Computed values

Calculations on a Cl dopant on an O site in α-Ga2O3 [#167] with HSE06 (remark: this method missed its lab check) yield an upper limit of the stable charge-state range of 1 e and a lower end of the stable charge-state range of 0.00 e.
Calculations on a substitutional K atom in alpha-Ge with HSE06 (remark: a further charge may be stable; this method missed its lab check) yield an upper limit of the stable charge-state range of 0.00 e.
Calculations on an Ag dopant on a Si site in beta-Si3N4 [#176] with r2SCAN with HSE06 band edges yield an upper limit of the stable charge-state range of 1 e and a lower end of the stable charge-state range of -3 e.
Calculations on a Se dopant on an As site in ZB GaAs with HSE06 (remark: this method missed its lab check) yield an upper limit of the stable charge-state range of 1 e and a lower end of the stable charge-state range of 0.00 e.
Calculations on vanadium (V, which isn't a vacancy) on Y's site in cubic Y2O3 [Ia-3] (on the 24d site with 6 O neighbours at a mean 2.28 Å) with r2SCAN with HSE06 band edges (remark: a further charge may be stable; this method missed its lab check) yield an upper limit of the stable charge-state range of 2 e and a lower end of the stable charge-state range of -1 e.
With DD-RSH-CAM, we obtain for a Ni dopant on a B site in zinc blende BP [#216] (remark: this method missed its lab check) an upper limit of the stable charge-state range of 1 e and a lower end of the stable charge-state range of -1 e.
With HSE06, we obtain for Cu at an interstitial site in zinc blende Ge0.5Si0.5 (remark: a lower state may be missing; this method missed its lab check) an upper limit of the stable charge-state range of 1 e and a lower end of the stable charge-state range of 0.00 e.
With r2SCAN with HSE06 band edges, we obtain for a Sr dopant on a Si site in tetragonal ordered Ge0.25Si0.75 [#115] (ordered alloy, 2g site coordinated by 2 Si and 2 Ge, mean distance 2.38 Å) (remark: a further charge may be stable; this method missed its lab check) an upper limit of the stable charge-state range of 0.00 e.
With HSE06, we obtain for Ti at an interstitial site in 3C-SiC [#216] (remark: a lower state may be missing; this method missed its lab check) an upper limit of the stable charge-state range of 4 e and a lower end of the stable charge-state range of 0.00 e.
With HSE06, we obtain for a La dopant on a Ga site in zinc blende GaSb (remark: a charge may not be stable) an upper limit of the stable charge-state range of 2 e and a lower end of the stable charge-state range of 0.00 e.
Calculations on Ti on B's site in Al7BN8 [Cm] (an ordered alloy) with DD-RSH-CAM (remark: this method missed its lab check) yield an upper limit of the stable charge-state range of 1 e and a lower end of the stable charge-state range of -1 e.
With r2SCAN with HSE06 band edges, we obtain for Zn at an interstitial site in ferroelectric LiNbO3 (remark: a lower state may be missing; the guest may have taken a host atom's site; a further charge may be stable) an upper limit of the stable charge-state range of 2 e.
Calculations on Zn at an interstitial site in fluorite CaF2 with DD-RSH-CAM (remark: a lower state may be missing; a further charge may be stable; this method missed its lab check) yield an upper limit of the stable charge-state range of 2 e and a lower end of the stable charge-state range of -2 e.
With HSE06, we obtain for a Hf dopant on a Zn site in zincite (ZnO) (remark: a further charge may be stable) an upper limit of the stable charge-state range of 2 e and a lower end of the stable charge-state range of 0.00 e.
With r2SCAN+rVV10 with HSE06 band edges, we obtain for As at an interstitial site in 2H-MoS2 (remark: a lower state may be missing; a charge may not be stable; a further charge may be stable) an upper limit of the stable charge-state range of 3 e.
With HSE06, we obtain for a Ru dopant on an Al site in CuAu-ordered Ga0.5Al0.5As [#115] (alloy with ordered site occupancies) an upper limit of the stable charge-state range of 1 e.
With DD-RSH-CAM, we obtain for a Br dopant on a Se site in monoclinic As2Se3 [#14] (4e position, CN = 2 (As), average neighbour distance 2.43 Å) (remark: this method missed its lab check) an upper limit of the stable charge-state range of 1 e and a lower end of the stable charge-state range of -1 e.
With HSE06, we obtain for interstitial Mg in wurtzite InN [P63mc] (remark: a further charge may be stable; a lower state may be missing; this method missed its lab check) an upper limit of the stable charge-state range of 2 e and a lower end of the stable charge-state range of 0.00 e.
With DD-RSH-CAM, we obtain for an Al dopant on a Ga site in rhombohedral ZnInGaO4 [#160] (remark: the carriers may be the host's own; a charge may not be stable) an upper limit of the stable charge-state range of 2 e.
Calculations on a Pd dopant on a La site in A-La2O3 with HSE06 (remark: a further charge may be stable) yield an upper limit of the stable charge-state range of 3 e and a lower end of the stable charge-state range of -3 e.
With DD-RSH-CAM, we obtain for an Al dopant on a Nb site in B-Nb2O5 [#15] (remark: a further charge may be stable) an upper limit of the stable charge-state range of 0.00 e and a lower end of the stable charge-state range of -2 e.
Calculations on a Cr dopant on a W site in 2H-WS2 with r2SCAN+rVV10 with HSE06 band edges (remark: this method missed its lab check) yield an upper limit of the stable charge-state range of 0.00 e and a lower end of the stable charge-state range of -1 e.
Calculations on Si at an interstitial site in 2H-WSe2 with HSE06 (remark: a lower state may be missing; a further charge may be stable; this method missed its lab check) yield an upper limit of the stable charge-state range of 2 e and a lower end of the stable charge-state range of -2 e.
With r2SCAN with HSE06 band edges, we obtain for interstitial As in Si2CN4 [Aea2] (remark: a lower state may be missing; a further charge may be stable) an upper limit of the stable charge-state range of 3 e.
With r2SCAN with HSE06 band edges, we obtain for a Gd dopant on an Al site in α-Al2O3 an upper limit of the stable charge-state range of 1 e and a lower end of the stable charge-state range of 0.00 e.
With r2SCAN with HSE06 band edges, we obtain for a S dopant on an O site in tetragonal PbTiO3 [#99] (substitutional site 1b, coordination number 1 with Ti ligands, mean bond length at the site 1.76 Å) (remark: a further charge may be stable) an upper limit of the stable charge-state range of 6 e and a lower end of the stable charge-state range of 0.00 e.
With r2SCAN with HSE06 band edges, we obtain for Pt at an interstitial site in wurtzite GaN [#186] (remark: a lower state may be missing; a further charge may be stable; a charge may not be stable) an upper limit of the stable charge-state range of 4 e.
With HSE06, we obtain for a N dopant on a F site in trigonal YOF (remark: a further charge may be stable; the carriers may be the host's own; a charge may not be stable) an upper limit of the stable charge-state range of 4 e.
Calculations on B at an interstitial site in anatase (TiO2) with r2SCAN with HSE06 band edges (remark: a lower state may be missing) yield an upper limit of the stable charge-state range of 3 e and a lower end of the stable charge-state range of 0.00 e.
With DD-RSH-CAM, we obtain for S on As's site in In3AlAs4 [P-43m] (an ordered alloy) (remark: this method missed its lab check) an upper limit of the stable charge-state range of 1 e and a lower end of the stable charge-state range of 0.00 e.
With HSE06, we obtain for Al at an interstitial site in cubic ordered InAs0.25P0.75 [#215] (alloy with ordered site occupancies) (remark: a further charge may be stable; a lower state may be missing; this method missed its lab check) an upper limit of the stable charge-state range of 3 e and a lower end of the stable charge-state range of 0.00 e.
Calculations on a P dopant on an O site in rhombohedral ordered PbZr0.5Ti0.5O3 [#160] (Wyckoff site 9b, coordinated by 1 Zr, 1 Ti and 1 Pb at an average distance of 2.19 Å) with HSE06 (remark: a further charge may be stable; not checked against measurements) yield an upper limit of the stable charge-state range of 5 e and a lower end of the stable charge-state range of -1 e.